- Mn5ZnO8 (space group F-43m): PBE+U magnetic moment per atom 1.50 μ_B/atom
- MgNi2O4 (space group Fd-3m), ferromagnetic: HSE06 magnetic moment per atom 0.29 μ_B/atom
- Fe3CoB4 (space group Imm2), +1% uniaxial strain along [100]: PBE magnetic moment per atom 0.54 μ_B/atom
- ScFeSi (space group Pnma): PBE magnetic moment per atom 0.01 μ_B/atom
- Rb3Mn2FeF9 (space group P63/mmc): PBE+U magnetic moment per atom 0.00 μ_B/atom
- Fe4Se3Te (space group Pmm2): PBEsol (remark: doubtful) magnetic moment per atom 0.85 μ_B/atom
- FePtNi6 (space group P4/mmm): LAK magnetic moment per atom 1.02 μ_B/atom
- K2VO3F (space group Pnma): PBE+U magnetic moment per atom 0.00 μ_B/atom